Q: What does DFT (r2SCAN) give for Pd diffusing by the vacancy mechanism in Zr in P6$_3$/mmc (substitutional on the Zr site, paired with V_Zr)?
A: The m_Pd, lowest-energy state is 0.01 μB, the relaxation volume Ω$_{rel}$ of the lowest-energy state is -22.4 Å³ and the d$_{min}$(Pd-Zr) in the lowest-energy configuration is 3.01 Å.